Calculated properties

Sc3CoGe3 (space group C2/m)
functional: r2SCAN meta-GGA
mean Bader basin volume V_Bader of Sc: 11.8 Å3
mean Bader basin volume V_Bader of Co: 15.4 Å3
mean Bader basin volume V_Bader of Ge: 24.1 Å3

Ca3Tl2Pb (space group Cmmm)
functional: r2SCAN meta-GGA
mean Bader basin volume V_Bader of Ca: 15.7 Å3
mean Bader basin volume V_Bader of Tl: 41.2 Å3
mean Bader basin volume V_Bader of Pb: 45.2 Å3

Hf₃TaC₄ (space group Cmmm, No. 65)
functional: r2SCAN meta-GGA
mean Bader basin volume V_Bader of Hf: 10.9 Å3
mean Bader basin volume V_Bader of Ta: 11.2 Å3
mean Bader basin volume V_Bader of C: 13.2 Å3

TmWO₄Br (space group P-1, No. 2)
functional: r2SCAN meta-GGA
mean Bader basin volume V_Bader of Tm: 12.8 Å3
mean Bader basin volume V_Bader of W: 11.0 Å3
mean Bader basin volume V_Bader of O: 15.6 Å3
mean Bader basin volume V_Bader of Br: 34.7 Å3

Sr₂ZnSi₃ (space group Fmmm, No. 69)
functional: r2SCAN meta-GGA
mean Bader basin volume V_Bader of Sr: 19.7 Å3
mean Bader basin volume V_Bader of Zn: 21.0 Å3
mean Bader basin volume V_Bader of Si: 26.1 Å3

Y5AuSn3 (space group P63/mcm)
functional: r2SCAN meta-GGA
mean Bader basin volume V_Bader of Y: 17.8 Å3
mean Bader basin volume V_Bader of Au: 29.0 Å3
mean Bader basin volume V_Bader of Sn: 41.7 Å3

BiScS2 (space group C2/c)
functional: r2SCAN+rVV10
mean Bader basin volume V_Bader of Bi: 33.0 Å3
mean Bader basin volume V_Bader of Sc: 9.8 Å3
mean Bader basin volume V_Bader of S: 27.4 Å3

Mg₅TiIn₂ (space group Amm2, No. 38)
functional: r2SCAN meta-GGA
mean Bader basin volume V_Bader of Mg: 9.4 Å3
mean Bader basin volume V_Bader of Ti: 24.3 Å3
mean Bader basin volume V_Bader of In: 49.2 Å3